DFT results

| crystal | symmetry | method | E_form [eV per atom] |
|---|---|---|---|
| La2RhIrGe2 | Pmc21 | r²SCAN | -0.9 |